amorphous InGaZnO4, O atom (bonded to 1 In and 2 Ga; to 1 In and 3 Ga without the defect; 2.16 Å from the defect) at an O vacancy holding two H (charge +2; as one H on metal and a hydroxyl; the missing O was bonded to 2 Ga and 1 Zn; nearest metals Ga at 2.0 Å, Zn at 2.1 Å, Ga at 2.5 Å, Ga at 3.1 Å and In at 3.4 Å) by r2SCAN (remark: such values missed their lab check; a learned potential made the glass) → ¹⁷O QCC (C_Q) -3.26 MHz, asymmetry parameter η of the electric field gradient tensor 0.70